La3S4 (I-43d) / DFT-r2SCAN / ΔHf: -2.5 eV per atom [lab value: formation enthalpy = -401 kcal/mol (298 K)]
Li2PbZnO4 (I-4) / r²SCAN+rVV10 / ΔHf: -1.6 eV per atom
As2O3 (arsenic trioxide) (I-43d) / DFT-r2SCAN / ΔHf: -1.2 eV per atom [lab value: As2O3 (phase not stated): formation enthalpy = -157 kcal/mol (298 K)]
La(OH)2Br (P21/m) / DFT-r2SCAN / ΔHf: -2.2 eV per atom
Co2Ni2Si8H (P4mm), ISPIN = 1 / DFT-r2SCAN / ΔHf: -0.3 eV per atom
ordered Sn0.5Ge0.5S (P2/m) / rev-vdW-DF2 / ΔHf: -0.4 eV per atom
Mo2Ga3B2 (Cmmm) / r²SCAN+rVV10 / ΔHf: -0.1 eV per atom
TiNF (R-3m) / r²SCAN+rVV10 / ΔHf: -2.4 eV per atom